Calculated properties

With DFT (r2SCAN), we obtain for Mn2AlH (I-4m2) a volume of 11.2 Å³ per atom.